[transition-state theory with Eckart tunneling on ωB97M-V//ωB97X-D3(BJ)] gas-phase ligand exchange Ru(C2H5)Cp(CO)2 + SiH3N(CH3)2 → Ru(N(CH3)2)Cp(CO)2 + SiH3CH2CH3 (remark: not checked against measurements; part of the path wasn't followed, so the barrier may be higher): log₁₀ reaction probability per collision (100 °C, high-pressure limit) = -42.4, log₁₀ reaction probability per collision (200 °C, high-pressure limit) = -35.0, log₁₀ reaction probability per collision (300 °C, high-pressure limit) = -30.1, log₁₀ reaction probability per collision (400 °C, high-pressure limit) = -26.7
[transition-state theory on r2SCAN+rVV10] W(110) (clean surface), reaction SiH(NMe2)3 → Si(NMe2)3* + H* (SiH(NMe2)3 = tris(dimethylamino)silane) at a full inhibitor layer of butanethiol (bound by BuSH → C4H9* + S* + ½ H2; 2.7 per nm²), less one molecule per cell,, at a gas pressure of 10 Pa, in a 1.48 nm² simulation cell (remark: not checked against measurements; the inhibitors move aside, over an unknown barrier; with estimated vibrations): log10 of the reactive sticking coefficient at 250 °C = 0.0
[transition-state theory with Eckart tunneling on ωB97M-V//ωB97X-D3(BJ)] the gas-phase protolysis SiHCl3 + HI → SiCl3I + H2 (remark: this method missed its lab check on rates): log₁₀ reaction probability per collision (100 °C, high-pressure limit) = -30.2, log₁₀ reaction probability per collision (200 °C, high-pressure limit) = -24.6, log₁₀ reaction probability per collision (300 °C, high-pressure limit) = -21.0, log₁₀ reaction probability per collision (400 °C, high-pressure limit) = -18.4
[transition-state theory with Eckart tunneling on ωB97M-V//ωB97X-D3(BJ)] gas-phase reaction Al(CH3)3 + Si(NH2)4 → Al(NHSi(NH2)3)(CH3)2 + CH4, second reactant: a molecular model of an amino group; surface modeled: silicon nitride (remark: not checked against measurements): log₁₀ reaction probability per collision (100 °C, high-pressure limit) = -7.1, log₁₀ reaction probability per collision (200 °C, high-pressure limit) = -6.8, log₁₀ reaction probability per collision (300 °C, high-pressure limit) = -6.5, log₁₀ reaction probability per collision (400 °C, high-pressure limit) = -6.3
[transition-state theory on ωB97M-V//r2SCAN+rVV10] a-Al2O3 slab with 7.2 surface OH per nm², reaction [C2H3O2]* + Ru(EtCp)2 → EtCp* + [C2H3O2]Ru(EtCp)* (Ru(EtCp)2 = bis(ethylcyclopentadienyl)ruthenium) at a full inhibitor layer of acetic acid (bound by AcOH + OH* → C2H3O2* + H2O; 5.4 per nm²), at a gas pressure of 10 Pa, in a 1.11 nm² simulation cell (remark: not checked against measurements; from a constrained structure, not a true saddle; one patch of a glass that a learned potential made; the reference layer relaxed to a lower form; the slab has a lower form; with estimated vibrations): log10 of the reactive sticking coefficient at 250 °C = -49.1
[transition-state theory with Eckart tunneling on ωB97M-V//ωB97X-D3(BJ)] the gas-phase reaction Si(CH3)3(NHSi(CH3)3) + SiH3OH → Si(CH3)3(OSiH3) + Si(CH3)3(NH2), second reactant: a molecular model of a lone silanol, in its smallest model; surface modeled: silica (remark: not checked against measurements): log₁₀ reaction probability per collision (100 °C, high-pressure limit) = -17.0, log₁₀ reaction probability per collision (200 °C, high-pressure limit) = -14.8, log₁₀ reaction probability per collision (300 °C, high-pressure limit) = -13.3, log₁₀ reaction probability per collision (400 °C, high-pressure limit) = -12.3
[transition-state theory on HSE06-D3(BJ)//r2SCAN+rVV10] a-Si3N4 with 4.3 NH2/nm² and 4.3 NH/nm², reaction N-H* + MoCl5 → N-MoCl4* + HCl at a full inhibitor layer of dichlorodimethylsilane (bound by SiMe2Cl2 + H* → SiC2H6Cl* + HCl; 2.6 per nm²), at a gas pressure of 10 Pa, in a 1.16 nm² simulation cell (remark: not checked against measurements; from a constrained structure, not a true saddle; its edge-sharing tetrahedra may be unusually reactive; one patch of a glass that a learned potential made; the slab has a lower form; with estimated vibrations): log10 of the reactive sticking coefficient at 400 °C = -5.9
[transition-state theory with Eckart tunneling on ωB97M-V//ωB97X-D3(BJ)] gas-phase reaction Mo(CO)5 + SiH3OH → MoH(OSiH3)(CO)5, second reactant: a molecular model of a lone silanol, in its smallest model; surface modeled: silica (remark: not checked against measurements): log₁₀ reaction probability per collision (100 °C, high-pressure limit) = -15.9, log₁₀ reaction probability per collision (200 °C, high-pressure limit) = -13.7, log₁₀ reaction probability per collision (300 °C, high-pressure limit) = -12.2, log₁₀ reaction probability per collision (400 °C, high-pressure limit) = -11.1
[transition-state theory on rev-vdW-DF2//r2SCAN+rVV10] bare Mo(110), reaction AcOH → C2H3O* + O* + H* (in which further bonds part too; AcOH = acetic acid), 1.12 nm² cell, gas at 10 Pa (remark: this method missed its lab check on sticking probabilities): log10 of the reactive sticking coefficient at 250 °C = 0.0
[transition-state theory with Eckart tunneling on ωB97M-V//ωB97X-D3(BJ)] formation of SnCl3 and SiH3Cl from SnCl4 and SiH3 via gas-phase abstraction (remark: overstated, as the saddle lies below the reactants): log₁₀ reaction probability per collision (100 °C, high-pressure limit) = -4.7, log₁₀ reaction probability per collision (200 °C, high-pressure limit) = -4.5, log₁₀ reaction probability per collision (300 °C, high-pressure limit) = -4.3, log₁₀ reaction probability per collision (400 °C, high-pressure limit) = -4.2
[transition-state theory on rev-vdW-DF2//r2SCAN+rVV10] clean TiN(100) surface, reaction Mo(NtBu)2(NMe2)2 → Mo(NtBu)2(NMe2)* + NMe2* (Mo(NtBu)2(NMe2)2 = bis(tert-butylimido)bis(dimethylamido)molybdenum) at a full inhibitor layer of acetylacetone (enol) (bound by Hacac → C5H7O2* + ½ H2; 3.4 per nm²), at a gas pressure of 10 Pa, in a 1.78 nm² simulation cell (remark: not checked against measurements; from a constrained structure, not a true saddle; with estimated vibrations): log10 of the reactive sticking coefficient at 250 °C = -47.1
[transition-state theory with Eckart tunneling on ωB97M-V//ωB97X-D3(BJ)] gas-phase ligand-exchange reaction BBr3 + SiH3N(CH3)2 → BBr2N(CH3)2 + SiH3Br (remark: not checked against measurements; overstated, as the saddle lies below the reactants): log₁₀ reaction probability per collision (100 °C, high-pressure limit) = -1.9, log₁₀ reaction probability per collision (200 °C, high-pressure limit) = -2.9, log₁₀ reaction probability per collision (300 °C, high-pressure limit) = -3.5, log₁₀ reaction probability per collision (400 °C, high-pressure limit) = -4.0
[transition-state theory with Eckart tunneling on ωB97M-V//ωB97X-D3(BJ)] the gas-phase reaction MoO2Br2 + cyclo[OSiH2OSiH2OSiH2OSiH2] → MoO2(OSiH2OSiH2OSiH2OSiH2Br)Br, second reactant: a molecular model of a siloxane ring of four Si; surface modeled: silica (remark: not checked against measurements): log₁₀ reaction probability per collision (100 °C, high-pressure limit) = -19.6, log₁₀ reaction probability per collision (200 °C, high-pressure limit) = -16.9, log₁₀ reaction probability per collision (300 °C, high-pressure limit) = -15.2, log₁₀ reaction probability per collision (400 °C, high-pressure limit) = -13.9
[transition-state theory on r2SCAN+rVV10] AlN(0001) with 0.75 ML NH2 + 0.25 ML NH3 on the surface Al atoms, reaction N-H* + MoOCl4 → N-MoOCl3* + HCl, at a gas pressure of 10 Pa, in a 1.00 nm² simulation cell (remark: this method missed its lab check on sticking probabilities; other bonds change too; the polar slab has an unscreened field): log10 of the reactive sticking coefficient at 250 °C = -4.1
[transition-state theory on optB88-vdW//r2SCAN+rVV10] Ru(0001) (clean surface), reaction [C4H11O3P]* + Ru(PhEt)(Et-chd) → [C4H11O3P]Ru(PhEt)* + Et-chd (Ru(PhEt)(Et-chd) = (1-ethyl-1,4-cyclohexadiene)(ethylbenzene)ruthenium) at a full inhibitor layer of butylphosphonic acid (bound by BuPO3H2 → PC4H10O3* + ½ H2; 5.7 per nm²), at a gas pressure of 10 Pa, in a 1.57 nm² simulation cell (remark: not checked against measurements; from a constrained structure, not a true saddle; its electronic state is in doubt; the reference layer relaxed to a lower form; with estimated vibrations): log10 of the reactive sticking coefficient at 250 °C = -61.6
[transition-state theory with Eckart tunneling on ωB97M-V//ωB97X-D3(BJ)] gas-phase reaction Si(OCH3)3(CH2CH2CH3) + HOSiH2OSiH2OH → Si(OCH3)2(CH2CH2CH3)(OSiH2OSiH2OH) + CH3OH, path: proton relay through the neighboring OH; second reactant: a molecular model of a pair of neighbouring silanols; surface modeled: silica (remark: not checked against measurements; the direct proton transfer may be lower): log₁₀ reaction probability per collision (100 °C, high-pressure limit) = -19.8, log₁₀ reaction probability per collision (200 °C, high-pressure limit) = -17.6, log₁₀ reaction probability per collision (300 °C, high-pressure limit) = -16.2, log₁₀ reaction probability per collision (400 °C, high-pressure limit) = -15.2
[transition-state theory on rev-vdW-DF2//r2SCAN+rVV10] hydroxylated monoclinic ZrO2(-111) with 4.5 bridging OH nm⁻², reaction OH* + EtOH → OEt* + H2O (EtOH = ethanol), at a gas pressure of 10 Pa, in a 1.33 nm² simulation cell (remark: this method missed its lab check on sticking probabilities; an upper limit; no saddle was found): log10 of the reactive sticking coefficient at 250 °C = -0.1
[transition-state theory with Eckart tunneling on ωB97M-V//ωB97X-D3(BJ)] gas-phase protolysis ScCp3 + HI → ScCp2I + CpH (remark: this method missed its lab check on rates): log₁₀ reaction probability per collision (100 °C, high-pressure limit) = -6.4, log₁₀ reaction probability per collision (200 °C, high-pressure limit) = -5.9, log₁₀ reaction probability per collision (300 °C, high-pressure limit) = -5.5, log₁₀ reaction probability per collision (400 °C, high-pressure limit) = -5.3
[transition-state theory with Eckart tunneling on ωB97M-V//ωB97X-D3(BJ)] gas-phase proton-transfer reaction Ga(CH3)3 + H2O2 → Ga(CH3)2(OOH) + CH4 (remark: this method missed its lab check on rates): log₁₀ reaction probability per collision (100 °C, high-pressure limit) = -9.3, log₁₀ reaction probability per collision (200 °C, high-pressure limit) = -8.4, log₁₀ reaction probability per collision (300 °C, high-pressure limit) = -7.7, log₁₀ reaction probability per collision (400 °C, high-pressure limit) = -7.2
[transition-state theory on r2SCAN+rVV10] amorphous SiO2 with 4.1 OH per nm², reaction [C4H9O3P]H* + MoO2Cl2 → [C4H9O3P]MoO2Cl* + HCl at a full inhibitor layer of butylphosphonic acid (bound by BuPO3H2 + OH* → PC4H10O3* + H2O; 3.4 per nm²), less one molecule per cell,, 1.45 nm² cell, gas at 10 Pa (remark: not checked against measurements; one patch of a glass that a learned potential made; the slab has a lower form; with estimated vibrations): log10 of the reactive sticking coefficient at 400 °C = -0.6
[transition-state theory with Eckart tunneling on ωB97M-V//ωB97X-D3(BJ)] gas-phase reaction HfI4 + Si(OH)(NH2)3 → Hf(OSi(NH2)3)I3 + HI, second reactant: a molecular model of a silanol on nitride; surface modeled: silicon nitride (remark: not checked against measurements; another of the model's groups binds in the highest saddle, which may lie too low; overstated, as the saddle lies below the reactants): log₁₀ reaction probability per collision (100 °C, high-pressure limit) = -0.1, log₁₀ reaction probability per collision (200 °C, high-pressure limit) = -1.1, log₁₀ reaction probability per collision (300 °C, high-pressure limit) = -2.1, log₁₀ reaction probability per collision (400 °C, high-pressure limit) = -2.8
[transition-state theory with Eckart tunneling on ωB97M-V//ωB97X-D3(BJ)] formation of CH3Si(CH3)2SiCl3 from SiCl(CH3)3 and SiCl2 via gas-phase insertion (remark: this method missed its lab check on rates; may be far slower at low pressure): log₁₀ reaction probability per collision (100 °C, high-pressure limit) = -13.6, log₁₀ reaction probability per collision (200 °C, high-pressure limit) = -12.0, log₁₀ reaction probability per collision (300 °C, high-pressure limit) = -10.9, log₁₀ reaction probability per collision (400 °C, high-pressure limit) = -10.1
[transition-state theory with Eckart tunneling on ωB97M-V//ωB97X-D3(BJ)] silyl-transfer reaction TiI4 + SiH4 → Ti(SiH3)I3 + HI in the gas phase (remark: not checked against measurements): log₁₀ reaction probability per collision (100 °C, high-pressure limit) = -28.3, log₁₀ reaction probability per collision (200 °C, high-pressure limit) = -22.8, log₁₀ reaction probability per collision (300 °C, high-pressure limit) = -19.2, log₁₀ reaction probability per collision (400 °C, high-pressure limit) = -16.7
[transition-state theory with Eckart tunneling on ωB97M-V//ωB97X-D3(BJ)] the gas-phase abstraction SiH2Cl2 + CH3 → SiHCl2 + CH4: log₁₀ reaction probability per collision (100 °C, high-pressure limit) = -6.8, log₁₀ reaction probability per collision (200 °C, high-pressure limit) = -6.1, log₁₀ reaction probability per collision (300 °C, high-pressure limit) = -5.6, log₁₀ reaction probability per collision (400 °C, high-pressure limit) = -5.2
[transition-state theory with Eckart tunneling on ωB97M-V//ωB97X-D3(BJ)] gas-phase reaction of Ru(CH2CHCHCH2)(CO)2 with SiH4 giving the oxidative-addition product RuH(CH2CHCHCH2)(SiH3)(CO)2 (remark: this method missed its lab check on rates; in ωB97M-V at 300 °C it's limited by collisions, so only an upper bound; a far lower saddle may exist; overstated, as the saddle lies below the reactants; may be far slower at low pressure): log₁₀ reaction probability per collision (100 °C, high-pressure limit) = 0.0, log₁₀ reaction probability per collision (200 °C, high-pressure limit) = 0.0, log₁₀ reaction probability per collision (300 °C, high-pressure limit) = 0.0, log₁₀ reaction probability per collision (400 °C, high-pressure limit) = 0.0
[transition-state theory with Eckart tunneling on ωB97M-V//ωB97X-D3(BJ)] the gas-phase reaction HfCpCl3 + HOSiH2OSiH2OH → Hf(OSiH2OSiH2OH)CpCl2 + HCl, second reactant: a molecular model of a pair of neighbouring silanols; surface modeled: silica (remark: not checked against measurements; a proton relay through the neighboring OH wasn't searched, and can be far lower; another of the model's groups binds in the highest saddle, which may lie too low; overstated, as the saddle lies below the reactants): log₁₀ reaction probability per collision (100 °C, high-pressure limit) = -3.5, log₁₀ reaction probability per collision (200 °C, high-pressure limit) = -4.5, log₁₀ reaction probability per collision (300 °C, high-pressure limit) = -5.2, log₁₀ reaction probability per collision (400 °C, high-pressure limit) = -5.6
[transition-state theory with Eckart tunneling on ωB97M-V//ωB97X-D3(BJ)] the gas-phase silylation ScCl3 + SiH4 → Sc(SiH3)Cl2 + HCl (remark: not checked against measurements; in ωB97M-V at 300 °C it's limited by the products' separation, so only an upper bound): log₁₀ reaction probability per collision (100 °C, high-pressure limit) = -29.6, log₁₀ reaction probability per collision (200 °C, high-pressure limit) = -23.1, log₁₀ reaction probability per collision (300 °C, high-pressure limit) = -18.9, log₁₀ reaction probability per collision (400 °C, high-pressure limit) = -16.0
[transition-state theory with Eckart tunneling on ωB97M-V//ωB97X-D3(BJ)] the gas-phase oxidative addition Ru(dmbd)(CO)2 + NH3 → RuH(dmbd)(NH2)(CO)2, dmbd: 2,3-dimethylbutadiene (remark: this method missed its lab check on rates; may be far slower at low pressure): log₁₀ reaction probability per collision (100 °C, high-pressure limit) = -16.1, log₁₀ reaction probability per collision (200 °C, high-pressure limit) = -13.8, log₁₀ reaction probability per collision (300 °C, high-pressure limit) = -12.2, log₁₀ reaction probability per collision (400 °C, high-pressure limit) = -11.0
[transition-state theory with Eckart tunneling on ωB97M-V//ωB97X-D3(BJ)] gas-phase ligand exchange Ru(EtCp)2 + AlH3 → RuH(EtCp) + AlH2(EtCp) (remark: not checked against measurements; in ωB97M-V at 300 °C it's limited by the products' separation, so only an upper bound): log₁₀ reaction probability per collision (100 °C, high-pressure limit) = -34.9, log₁₀ reaction probability per collision (200 °C, high-pressure limit) = -26.7, log₁₀ reaction probability per collision (300 °C, high-pressure limit) = -21.4, log₁₀ reaction probability per collision (400 °C, high-pressure limit) = -17.6
[transition-state theory with Eckart tunneling on ωB97M-V//ωB97X-D3(BJ)] the gas-phase reaction Hf(CH3O)(MeCp)2(CH3) + SiH3OH → Hf(OSiH3)(MeCp)2(CH3) + CH3OH, second reactant: a molecular model of a lone silanol, in its smallest model; surface modeled: silica (remark: not checked against measurements; overstated, as the saddle lies below the reactants): log₁₀ reaction probability per collision (100 °C, high-pressure limit) = -5.7, log₁₀ reaction probability per collision (200 °C, high-pressure limit) = -6.0, log₁₀ reaction probability per collision (300 °C, high-pressure limit) = -6.1, log₁₀ reaction probability per collision (400 °C, high-pressure limit) = -6.2
[transition-state theory with Eckart tunneling on ωB97M-V//ωB97X-D3(BJ)] gas-phase reaction Si(CH3)3(N(CH3)2) + Si(OH)(OSiH3)3 → Si(OH)(CH3)3 + Si(OSiH3)3(N(CH3)2), second reactant: a molecular model of a lone silanol; surface modeled: silica (remark: not checked against measurements; part of the path wasn't followed, so the barrier may be higher): log₁₀ reaction probability per collision (100 °C, high-pressure limit) = -20.1, log₁₀ reaction probability per collision (200 °C, high-pressure limit) = -18.0, log₁₀ reaction probability per collision (300 °C, high-pressure limit) = -16.5, log₁₀ reaction probability per collision (400 °C, high-pressure limit) = -15.5
[transition-state theory with Eckart tunneling on ωB97M-V//ωB97X-D3(BJ)] formation of MoO2F and CH3F from MoO2F2 and CH3 via gas-phase abstraction (remark: not checked against measurements): log₁₀ reaction probability per collision (100 °C, high-pressure limit) = -18.4, log₁₀ reaction probability per collision (200 °C, high-pressure limit) = -15.4, log₁₀ reaction probability per collision (300 °C, high-pressure limit) = -13.4, log₁₀ reaction probability per collision (400 °C, high-pressure limit) = -11.9